First-principles data

| Crystal | Case | Theory | Remark | Result |
|---|---|---|---|---|
| OH-terminated a-WO₃ (4.1 OH/nm²) as a model for tungsten native oxide | reaction [C5H13O2Si]* + Ru(tmm)(CO)3 → [C5H13O2Si]Ru(tmm)(CO)2* + CO (Ru(tmm)(CO)3 = tricarbonyl(trimethylenemethane)ruthenium) at a full inhibitor layer of trimethoxy(propyl)silane (bound by Si(nPr)(OMe)3 + H* → SiC5H13O2* + CH4O; 2.0 per nm²), less one molecule per cell,, 1.46 nm² cell, gas at 10 Pa | transition-state theory on HSE06-D3(BJ)//r2SCAN+rVV10 | not checked against measurements; an unconfirmed saddle; one patch of a glass that a learned potential made; with estimated vibrations | log10 of the rate constant from the adsorbed state in s⁻¹ at 250 °C -6.3 |
| amorphous SiO₂ with 4.1 OH/nm² | reaction O-[C5H13O2Si]* + MoOCl4 → O-MoCl4(O[C5H13O2Si])* at a full inhibitor layer of trimethoxy(propyl)silane (bound by Si(nPr)(OMe)3 + H* → SiC5H13O2* + CH4O; 2.8 per nm²), less one molecule per cell,, 1.45 nm² cell, gas at 10 Pa | transition-state theory on optB88-vdW//r2SCAN+rVV10 | not checked against measurements; an unconfirmed saddle; one patch of a glass that a learned potential made; the slab has a lower form; with estimated vibrations | log10 of the rate constant from the adsorbed state in s⁻¹ at 400 °C -6.7 |
| amorphous Al₂O₃ with 7.2 OH/nm² | reaction O-H* + Mo(PhEt)2 → O-Mo(PhEt)(PhEt·H)* (Mo(PhEt)2 = bis(ethylbenzene)molybdenum) at a full inhibitor layer of acetylacetone (enol) (bound by Hacac + OH* → C5H7O2* + H2O; 3.6 per nm²), less one molecule per cell,, 1.11 nm² cell, gas at 10 Pa | transition-state theory on optB88-vdW//r2SCAN+rVV10 | not checked against measurements; a lower path may exist; an unconfirmed saddle; crowded by its periodic images; one patch of a glass that a learned potential made; the slab has a lower form; with estimated vibrations | log10 of the rate constant from the adsorbed state in s⁻¹ at 250 °C -16.0 |
| a-Si₃N₄ with 4.3 NH₂/nm² and 4.3 NH/nm² | reaction Ru(tmm)(CO)3 → Ru(tmm)(CO)2* + CO (Ru(tmm)(CO)3 = tricarbonyl(trimethylenemethane)ruthenium) at a full inhibitor layer of benzoic acid (bound by PhCOOH + NH2* → C7H5O2* + NH3; 4.3 per nm²), 1.16 nm² cell, gas at 10 Pa | transition-state theory on rev-vdW-DF2//r2SCAN+rVV10 | not checked against measurements; from a constrained structure, not a true saddle; its edge-sharing tetrahedra may be unusually reactive; one patch of a glass that a learned potential made; the slab has a lower form; with estimated vibrations | log10 of the rate constant from the adsorbed state in s⁻¹ at 250 °C -37.2 |
| Si(100) (2×1) reconstructed surface with every dimer atom capped by one H | reaction Si-H* + HfCl4 → Si-HfCl3* + HCl, 1.18 nm² cell, gas at 10 Pa | transition-state theory on rev-vdW-DF2//r2SCAN+rVV10 | this method missed its lab check on sticking probabilities; with estimated vibrations | log10 of the rate constant from the adsorbed state in s⁻¹ at 250 °C -3.6 |
| amorphous Ta2O5 with 4.7 OH per nm² | reaction [C5H7O2]* + Hf(NMe2)4 → NMe2* + [C5H7O2]Hf(NMe2)3* (Hf(NMe2)4 = tetrakis(dimethylamido)hafnium) at a full inhibitor layer of acetylacetone (enol) (bound by Hacac + OH* → C5H7O2* + H2O; 3.1 per nm²), 1.27 nm² cell, gas at 10 Pa | transition-state theory on optB88-vdW//r2SCAN+rVV10 | not checked against measurements; an unconfirmed saddle; one patch of a glass that a learned potential made; the slab has a lower form; with estimated vibrations | log10 of the rate constant from the adsorbed state in s⁻¹ at 250 °C -10.4 |
| amorphous HfO₂ with 6.7 OH/nm² | reaction C3H9Si* + H2 → C3H10Si + H* at a full inhibitor layer of (dimethylamino)trimethylsilane (bound by SiMe3(NMe2) + H* → SiC3H9* + C2H7N; 2.5 per nm²), 1.19 nm² cell, gas at 10 Pa | transition-state theory on optB88-vdW//r2SCAN+rVV10 | r2SCAN+rVV10 missed its lab check on layers' densities and losses; one patch of a glass that a learned potential made; with estimated vibrations | log10 of the rate constant from the adsorbed state in s⁻¹ at 250 °C -14.0 |
| TiN (100), bare | reaction WCl5 → WCl4* + Cl* at a full inhibitor layer of aniline (bound by aniline → C6H6N* + ½ H2; 4.5 per nm²), 1.78 nm² cell, gas at 10 Pa | transition-state theory on rev-vdW-DF2//r2SCAN+rVV10 | not checked against measurements; from a constrained structure, not a true saddle; its electronic state is in doubt; the adsorbed precursor is ionized, so this holds only at about one per cell; the top may be a constrained point on the way into the layer; with estimated vibrations | log10 of the rate constant from the adsorbed state in s⁻¹ at 400 °C -0.1 |